DFT results

| crystal | system | functional | remark | H-Ge distance at the transition state (a bond that the reaction forms) [Å] | C-H distance at the transition state (a bond that the reaction breaks) [Å] | Ge-C distance at the transition state (a bond that the reaction breaks, shorter of two) [Å] | Ge-C distance at the transition state (a bond that the reaction breaks, longer of two) [Å] | lower bound on the transition state's imaginary frequency [cm-1] |
|---|---|---|---|---|---|---|---|---|
| Ge-capped Si(001)-(2×1) surface, otherwise clean | reaction C3H7* → H* + C3H6(g) (β-hydride elimination; the group's β H atom goes to a surface Ge atom that is two bonds from its site) at the two atoms of one dimer (Ge-C3H7 and Ge-H), in-plane supercell area of 2.36 nm² | r2SCAN+rVV10 | - | 1.61 | 1.97 | 2.20 | 3.12 | 464 |
| otherwise H-terminated Ge(001)-(2×1) | reaction C2H5* → H* + C2H4(g) (β-hydride elimination; the group's β H atom goes to the Ge atom that bore the alkyl) at the two atoms of one dimer (Ge-C2H5 and Ge-H), A = 2.56 nm² per surface cell | r2SCAN+rVV10 | other bonds change too | 2.17 | 1.72 | 2.87 | 3.30 | 908 |